Simulation summary

At the DD-PBE0 on HSE06 geometries level, Y_Al-N_i in wurtzite AlN (charge +1, spin 1, about C1 symmetry, nucleus: N with 4 Al at 1.85 to 1.91 Å, 3.61 Å from the atom with the most spin) shows a ¹⁴N isotropic hyperfine coupling constant of 3.00 MHz, a ¹⁴N anisotropic hyperfine constant b (A∥ = a + 2b) of 0.88 MHz, a ¹⁴N NQCC of -0.48 MHz and a N↑ − N↓ in the atom's Voronoi cell of 0.033 electrons.